Simulation summary

According to DFT-r2SCAN, Pd3AgGa2 intermetallic (P4/mmm, No. 123) has an interband ε2 (0.5 eV) of 46, an interband ε2 (0.75 eV) of 31, an interband ε2 (1 eV) of 13, an interband ε2 (1.25 eV) of 13, an interband ε2 (1.5 eV) of 13 and an interband ε2 (2 eV) of 9.6.